PET-OMat-S (machine-learned potential) run on chalcostibite CuS2Sb, uniaxial strain ∥ [100]: +3.6%, transverse dimensions constant finished: E_strain = 7.584 meV per atom, uniaxial stress (tension positive) = 3.128 GPa
HISS run on Cu3Ga (space group Fm-3m) finished: volume = 12.5 Å3/atom
DFT-r2SCAN run on Br2F2KRb (space group Cmcm, #63) finished: average bond length from Rb to its 5 closest atoms = 2.800 Å
DFT-PBEsol run on Mg2Se4TeZn3 (space group Imm2, #44) finished: formation energy per atom = -0.80 eV per atom